First-principles data

Compound	Symmetry	Method	Shear modulus G [GPa]	Tensile modulus [GPa]
La4Be61Si6	P321	r2SCAN	111	249
I3 Sb1 Sr3	I4<sub>1</sub>32	r2SCAN	11	27
Al1 Mg2 Pt1	P6<sub>3</sub>/mmc	r2SCAN	56	142
Na3 Nb4 O8	P-6m2	r2SCAN	54	137
Ca3 Li8 N12 Si4 Sr3	P2	r2SCAN	71	173
Cu2 Rb1 Se4 Ta1	I-4m2	r2SCAN+rVV10	11	27
Bi1 Na1 O5 Si1	Pnma	r2SCAN	57	145
Pd4Al3Sn	P21	PBEsol	64	168
N16 W1 Zr15	Im-3m	r2SCAN	159	398
YSc4N5	R-3m	r2SCAN	155	370
Hf7 O1 Sn1	P3m1	r2SCAN	59	154
H1 N2 O2 P1 Ra2	P2<sub>1</sub>2<sub>1</sub>2<sub>1</sub>	r2SCAN+D4	30	79
Cd1 Pd2 Te6	C2/m	r2SCAN+rVV10	22	58
Ni1 Pr2 Sn6	Cmmm	r2SCAN	39	98
Pt1 Te1	R-3m	r2SCAN+rVV10	29	76
TiPt2Cd	I4/mmm	r2SCAN	70	188